DFT results

| Crystal | Symmetry | System | Functional | Remark | Result |
|---|---|---|---|---|---|
| tantalum mononitride | P-6m2, #187 | WC structure, under uniaxial compressive stress along [0001] | PBEsol | not checked against measurements; in r2SCAN an instability sets in before the peak | first-peak true compressive stress of the perfect crystal 340.0 GPa; compressive engineering strain at peak stress 25 % |
| iridium | Fm-3m, #225 | [111] compression with full transverse and shear relaxation | PBEsol | not checked against measurements; in r2SCAN an instability sets in before the peak | first-peak true compressive stress of the perfect crystal 107.5 GPa; compressive engineering strain at peak stress 14.6 % |
| aluminium oxide | R-3c, #167 | α-Al2O3 structure type, compressed along [2-1-10] under uniaxial stress conditions | HSE06 on r²SCAN geometries | not checked against measurements | compressive strength of the perfect crystal (estimated at the strain of the r²SCAN stress peak) 43.8 GPa |
| LN | R3c, #161 | LiNbO3 structure, under uniaxial compressive stress along [10-10] | PBEsol | not checked against measurements; in r2SCAN an instability sets in before the peak | first-peak true compressive stress of the perfect crystal 47.4 GPa; compressive engineering strain at peak stress 21 % |
| Si | Fd-3m | in compression along [100], other stresses relaxed | HSE06 on r²SCAN geometries | not checked against measurements; a rough estimate, from a coarse k-mesh | compressive strength of the perfect crystal (estimated at the strain of the r²SCAN stress peak) 13.7 GPa |
| carbon | Fd-3m, #227 | [110] compression with full transverse and shear relaxation | PBEsol | not checked against measurements | first-peak true compressive stress of the perfect crystal 438.8 GPa; compressive engineering strain at peak stress 22 % |
| cobalt disilicide | Fm-3m, #225 | C1 fluorite lattice, compression ∥ [110], all other σij = 0 | RPBE | not checked against measurements; in r2SCAN an instability sets in before the peak | first-peak true compressive stress of the perfect crystal 19.0 GPa; compressive engineering strain at peak stress 19 % |
| aluminum nitride | P63mc, #186 | hexagonal wurtzite, compressive loading parallel to [10-10], cell otherwise free to deform | RPBE | not checked against measurements | first-peak true compressive stress of the perfect crystal 31.8 GPa; compressive engineering strain at peak stress 14 % |
| GaAs | F-43m | in compression along [110], other stresses relaxed | r2SCAN | not checked against measurements; in r2SCAN an instability sets in before the peak | first-peak true compressive stress of the perfect crystal 26.5 GPa; compressive engineering strain at peak stress 16.6 %; theoretical strength as a fraction of the modulus of elasticity E 0.219 |
| tungsten | Im-3m, #229 | [110] compression with full transverse and shear relaxation | PBEsol | not checked against measurements | first-peak true compressive stress of the perfect crystal 38.6 GPa; compressive engineering strain at peak stress 11.2 % |
| GaN | P63mc | wurtzite structure, in compression along [2-1-10], other stresses relaxed | PBEsol | not checked against measurements; in r2SCAN an instability sets in before the peak | first-peak true compressive stress of the perfect crystal 139.3 GPa; compressive engineering strain at peak stress 26 % |
| NiSi | Pnma | MnP-type structure, axes b < a < c, in compression along [010], other stresses relaxed | PBEsol | not checked against measurements; not well converged with the k-mesh, so an early peak may not be real | first-peak true compressive stress of the perfect crystal 2.81 GPa; compressive engineering strain at peak stress 4.5 % |
| ruthenium metal | P63/mmc, #194 | [0001] compression with full transverse and shear relaxation | PBEsol | not checked against measurements | first-peak true compressive stress of the perfect crystal 77.7 GPa; compressive engineering strain at peak stress 15.1 % |
| tantalum metal | Im-3m, #229 | [100] compression with full transverse and shear relaxation | RPBE | not checked against measurements; the functionals may not fail in the same way | first-peak true compressive stress of the perfect crystal 6.80 GPa; compressive engineering strain at peak stress 6 % |
| indium(III) phosphide | F-43m, #216 | [110] compression with full transverse and shear relaxation | RPBE | not checked against measurements; in r2SCAN an instability sets in before the peak | first-peak true compressive stress of the perfect crystal 19.3 GPa; compressive engineering strain at peak stress 18.8 % |
| silicon nitride | P63/m, #176 | beta-Si3N4 structure type, [2-1-10] compression test, cell otherwise relaxed | RPBE | not checked against measurements; the structure may change to another form before the highest stress; the functionals may not fail in the same way; the crystal gives way abruptly | first-peak true compressive stress of the perfect crystal 49.5 GPa; compressive engineering strain at peak stress 26 % |
| cobalt | P63/mmc, #194 | [10-10] compression with full transverse and shear relaxation | r2SCAN | not checked against measurements; the functionals may not fail in the same way; the crystal gives way abruptly | first-peak true compressive stress of the perfect crystal 4.69 GPa; compressive engineering strain at peak stress 3 % |
| Cu | Fm-3m | in compression along [111], other stresses relaxed | PBEsol | not checked against measurements; in r2SCAN an instability sets in before the peak | first-peak true compressive stress of the perfect crystal 31.0 GPa; compressive engineering strain at peak stress 16 % |